Calculated properties

| Compound | System | Theory | Remark | Result |
|---|---|---|---|---|
| O vacancy with added H near the amorphous Al2O3/amorphous InGaZn4O7 interface | 2.2 Å into the a-InGaZn4O7 from interface 1 | hybrid DFT (HSE06) | one site in one model; the glass itself may hold the carrier; the passivant doesn't stay bonded at the defect; includes a wider rearrangement of the stack; its depth differs with its charge; this method missed its lab check | thermodynamic transition level ε(+3/+1) relative to the valence band maximum of amorphous InGaZn4O7 1.77 eV |
| an O vacancy near the interface of amorphous HfO2 on amorphous InGaZn4O7 | 0.6 Å into the amorphous InGaZn4O7 from interface 1 | DFT (r2SCAN) | one site in one model; one charge is only metastable; the glass itself may hold the carrier; the same calculation in HSE06 missed its lab check | thermodynamic transition level ε(+1/0) relative to the valence band maximum of amorphous InGaZn4O7 1.64 eV |